formula, system, functional, remark, result
atomic B adsorbed on Si-terminated tetragonal MoSi2(112), -, RPBE//rev-vdW-DF2, the same calculation in rev-vdW-DF2 missed its lab check; the surface itself rearranges; an adsorbed atom has sunk below the surface, formation energy (against BH3(g) and H2(g)) -0.34 eV
Rh(acac)(CO) adsorbed on Al/Rh-terminated RhAl(110), acac: acetylacetonate, optB88-vdW//rev-vdW-DF2, the same calculation in rev-vdW-DF2 missed its lab check, "formation energy (against Rh(s), CH4(g), H2O(g) and H2(g)) 5.14 eV"
H adatom on Ir(111) precovered with 7.8 F atoms per nm², lateral cell area: 1.03 nm², optB88-vdW//rev-vdW-DF2, the same calculation in rev-vdW-DF2 missed its lab check on clean surfaces, formation energy (against H2(g)) -0.43 eV; change in adsorption energy from the clean surface (positive if weaker) 0.04 eV
SiH(CH3)2 adsorbed on Co(0001), -, r2SCAN+rVV10//rev-vdW-DF2, the same calculation in rev-vdW-DF2 missed its lab check, "formation energy (against CH4(g), SiH4(g) and H2(g)) -1.02 eV"
adsorbed SiHBr on the silicon-terminated (210) surface of TiSi (indexed with b < c < a), -, RPBE//rev-vdW-DF2, the same calculation in rev-vdW-DF2 missed its lab check, "formation energy (against SiH4(g), HBr(g) and H2(g)) -0.91 eV"
one added water molecule (whole or as two hydroxyls) in amorphous In-Ga oxide (In:Ga = 3:1), "at a site beside a void where it rests at charge 0 as two hydroxyls, with O bonded to Ga at 2.17 Å, In at 2.21 Å, In at 2.29 Å, and O bonded to In at 2.16 Å, In at 2.19 Å, In at 2.35 Å, Fermi level at the conduction band minimum, against water vapour", r2SCAN meta-GGA, "a learned potential made the glass; not checked against measurements, and a related check on crystals missed; without dispersion; one site in one model", formation energy (charge 0) -1.99 eV
flake-C10 adsorbed on Ru(10-15), flake-C10: two fused rings of six bare carbon atoms, rev-vdW-DF2, this method missed its lab check, formation energy (against CH4(g) and H2(g)) 14.69 eV
surface-bound SiHN(CH₃)₂ on silicon-terminated NbSi₂(101̄2), -, r2SCAN+rVV10//rev-vdW-DF2, the same calculation in rev-vdW-DF2 missed its lab check, "formation energy (against CH4(g), NH3(g), SiH4(g) and H2(g)) 0.39 eV"